Computed values

At the transition-state theory on ωB97M-V//PBE0-D3(BJ) level, the gas-phase reaction Y(NEtMe)3 → YH(NEtMe)2 + MeN=CHMe (remark: not checked against measurements; the saddle lies below the separated products) shows a log10 of the high-pressure-limit rate constant in s⁻¹ at 200 °C of 1.4, a log10 of the high-pressure-limit rate constant in s⁻¹ at 300 °C of 4.7 and a log10 of the high-pressure-limit rate constant in s⁻¹ at 400 °C of 7.0.